* clean InP(110), surface P atom (bonded to 3 In, and to N of the adsorbate; 0.3 Å below the adsorbate-free surface's top heavy atom) beside reacted Sn(NMe2)4 (split into C6H18N3Sn (on In) and C2H6N (on P)), coverage 0.68 per nm²: r²SCAN+rVV10 (remark: other products may be lower) smallest bond length d(P–In) 2.54 Å, maximum P–In bond length 2.58 Å, P–N bond length to the adsorbate 1.73 Å